PBE+D3(BJ) run on In3GaSe3S (Pm) finished: mean Se–neighbor distance (3 nearest neighbors) = 2.599 angstrom, mean S–neighbor distance (3 nearest neighbors) = 2.540 angstrom
PBE+D3(BJ) run on Hf4S4TeSe3 (Cm) finished: mean Se–neighbor distance (3 nearest neighbors) = 2.674 angstrom, mean Te–neighbor distance (3 nearest neighbors) = 2.868 angstrom
PBE+D3(BJ) run on In6TeSe2S3 (Cm) finished: mean Se–neighbor distance (3 nearest neighbors) = 2.638 angstrom, mean Te–neighbor distance (3 nearest neighbors) = 2.810 angstrom
GGA-PBEsol run on Sb4SeS2Te3 (Cm) finished: mean Se–neighbor distance (3 nearest neighbors) = 2.801 angstrom, mean S–neighbor distance (3 nearest neighbors) = 2.788 angstrom
GGA-PBEsol run on HfSnSe3S (P1) finished: mean Se–neighbor distance (3 nearest neighbors) = 2.697 angstrom
PBE+D3(BJ) run on Sb4Se3SI4 (Pm) finished: mean Se–neighbor distance (3 nearest neighbors) = 2.743 angstrom, mean S–neighbor distance (3 nearest neighbors) = 2.634 angstrom
PBE+D3(BJ) run on Sn2S3Se (P2_1/m) finished: mean Se–neighbor distance (3 nearest neighbors) = 2.701 angstrom
r2SCAN+D3(BJ) run on Ga6Te4SeS (Cm) finished: mean Se–neighbor distance (3 nearest neighbors) = 2.493 angstrom, mean S–neighbor distance (3 nearest neighbors) = 2.389 angstrom
rev-vdW-DF2 run on Sn2Ge2SeS2Te (Pm) finished: mean Se–neighbor distance (3 nearest neighbors) = 2.685 angstrom, mean S–neighbor distance (3 nearest neighbors) = 2.579 angstrom